Calculated properties

a-SiO₂ (4.1 OH/nm²), band of the torsion of OH bonded to Si (mixed with the motion of the slab's own bonds; skeletal bend at Si bonded to four O; the higher in wavenumber of 2 such; one mode per cell) at the reacting site after the step O-H* + SiMe3(OEt) → O-SiMe2(OEt)* + CH4, supercell cross-section 1.5 nm²
functional: rev-vdW-DF2
remark: not checked against measurements; one small patch, and a learned potential made the glass; the product may have lower forms; less sure, as it couples to atoms that were held
per-cell infrared absorption intensity for light polarized normal to the surface: 0.4 km/mol